| formula | case | functional | remark | energy of the heaped or upright form less the flat-lying form [eV] |
|---|---|---|---|---|
| Cu_4 on α-cristobalite SiO2(101) with 4.9 F/nm² | without surface reaction | rev-vdW-DF2 | the same calculation in r2SCAN+rVV10 missed its lab check | -0.09 |
| a 6-atom Al cluster on TiN(111), with a full layer of NH in the places of the next N | unreacted with the surface | RPBE | the same calculation in r2SCAN+rVV10 missed its lab check; an idealized termination | -2.68 |
| Mo_3 on Si(111):CH3, one CH3 per outermost Si atom | without surface reaction | PBEsol | the same calculation in r2SCAN+rVV10 missed its lab check; rests on an intact structure that is metastable against reacting with the surface; the flat form isn't level | -0.32 |